compound & system & theory & remark & r(Rh-Cl) at the TS, bond formed [Å] & interatomic Rh-Cl distance in the activated complex (bond cleaved by the reaction) [Å] & ω$_{imag}$ at the TS, lower bound on its absolute value [cm^-1] \\
\hline
Rh(111) with 4.0×10¹⁴ Cl/cm² on its terrace & etch step *RhCl2 + *Cl → RhCl3(g) (the Rh is an adatom, and takes Cl from the terrace), cell area 0.99 nm² & r²SCAN+rVV10 & its electronic state is in doubt; r2SCAN+rVV10's magnetism here may be an artefact & 2.62 & 2.78 & 65 \\